DFT results

baddeleyite-type hafnium(IV) oxide, nitrogen–fluorine defect pair (N_{O}–F_{O}), charge +1, spin 1/2, on the O site with 3 Hf at a mean 2.08 Å and the O site with 3 Hf at a mean 2.08 Å, about C1 symmetry, nucleus: Hf with 6 O at 2.04 to 2.23 Å and 1 N at 2.12 Å, 2.12 Å from the atom with the most spin by HSE (remark: this charge is never the stable one; the isotropic part lacks core polarization) → isotropic ¹⁷⁷Hf hyperfine coupling a -24.4 MHz, axial ¹⁷⁷Hf hyperfine coupling b (A∥ = a + 2b) -0.83 MHz
ordered Hf0.5Zr0.5O2 (Pc), substitutional iron impurity at the hafnium site, polar orthorhombic phase, Hf and Zr in alternate (001) planes, charge -1, spin 5/2, about C1 symmetry, nucleus: Hf with 7 O at 2.03 to 2.30 Å, 3.71 Å from the atom with the most spin by PBEsol on HSE06 geometries (remark: hardly checked against measurements for such a metal; the isotropic part lacks core polarization) → isotropic ¹⁷⁷Hf hyperfine coupling a 1.94 MHz, axial ¹⁷⁷Hf hyperfine coupling b (A∥ = a + 2b) 0.28 MHz
hafnium(IV) silicate (I41/amd), substitutional phosphorus impurity at the silicon site, charge 0, spin 1/2, about C2 symmetry, nucleus: Hf with 8 O at 2.11 to 2.30 Å, 3.01 Å from the atom with the most spin, mean of 2 alike by r2SCAN on HSE06 geometries (remark: this charge is never the stable one; the isotropic part lacks core polarization) → isotropic ¹⁷⁷Hf hyperfine coupling a -4.21 MHz, axial ¹⁷⁷Hf hyperfine coupling b (A∥ = a + 2b) 0.43 MHz